Computed values

## Al1 B1 V1 [Cmcm, No. 63]
r2SCAN results
remark: the magnetic order is undecided
net magnetization: 0.08 Bohr magnetons per atom

## Cu2 O2 Zn1 [I-42d, No. 122]
r2SCAN results
net magnetization: 0.00 Bohr magnetons per atom

## TlSe-type TlS
optB86b-vdW results
net magnetization: 0.00 Bohr magnetons per atom

## Fe2 N3 Re1 [P-6m2, No. 187]
r2SCAN results
net magnetization: 0.00 Bohr magnetons per atom

## Bi1 O2 [C2/c, No. 15]
r²SCAN+rVV10 results
net magnetization: 0.00 Bohr magnetons per atom

## Co4 O9 U2 [P3c1, No. 158]
r²SCAN+U results
net magnetization: 0.00 Bohr magnetons per atom

## SiBr2Cl [C2/m]
r²SCAN+D4 results
net magnetization: 0.00 Bohr magnetons per atom

## Al1 Ni3 [I4/mmm, No. 139]
r2SCAN results
net magnetization: 0.20 Bohr magnetons per atom
experimental value: Al1 Ni3 (Pm-3m): saturation moment per atom 0.0563 μB (magnetization measurement)

## Ca1 Cu1 Sr1 [Pnma, No. 62]
PBE results
net magnetization: 0.00 Bohr magnetons per atom

## O2 Si1 [I-42d, No. 122]
LDA results
net magnetization: 0.00 Bohr magnetons per atom

## F3 Li2 Rb1 [I4/mmm, No. 139]
r²SCAN0 results
net magnetization: 0.00 Bohr magnetons per atom

## B6 Lu1 Ta2 [P6/mmm, No. 191]
PBE results
net magnetization: 0.00 Bohr magnetons per atom

## KTl2VO4 [P21/m]
r²SCAN+rVV10 results
net magnetization: 0.00 Bohr magnetons per atom

## LiCuTiBr6 [P1]
HSEsol results
net magnetization: 0.00 Bohr magnetons per atom

## Br6 Gd1 Rb3 [C2, No. 5]
r²SCAN+rVV10 results
remark: the magnetic order is undecided
net magnetization: 0.70 Bohr magnetons per atom

## F6 Rb1 Sb1 [Fm-3m, No. 225]
r2SCAN results
net magnetization: 0.00 Bohr magnetons per atom

## Al2 Mn1 O6 Si1 [C2, No. 5]
r²SCAN+U results
net magnetization: 0.00 Bohr magnetons per atom

## Ca1 Cs2 F6 Mg1 [Fm-3m, No. 225]
r²SCAN+rVV10 results
net magnetization: 0.00 Bohr magnetons per atom

## VRh3 [P63/mmc]
r2SCAN results
net magnetization: 0.00 Bohr magnetons per atom

## orthorhombic Ni$_3$(AsO$_4$)$_2$
r²SCAN+U results
remark: the magnetic order is undecided
net magnetization: 0.00 Bohr magnetons per atom

## ordered K$_{1.5}$Na$_{0.5}$O [P4$_2$/mcm, No. 132]
r2SCAN results
net magnetization: 0.00 Bohr magnetons per atom

## Rb2CrI4 [Cmce]
r²SCAN+rVV10 results
remark: the magnetic order is undecided
net magnetization: 0.57 Bohr magnetons per atom

## B1 Co4 Lu1 [P6/mmm, No. 191]
r2SCAN results
remark: the magnetic order is undecided
net magnetization: 0.76 Bohr magnetons per atom
experimental value: saturation moment per atom 0.357 μB

## Rb2Sr2U2O9 [P-3m1]
r²SCANh results
net magnetization: 0.00 Bohr magnetons per atom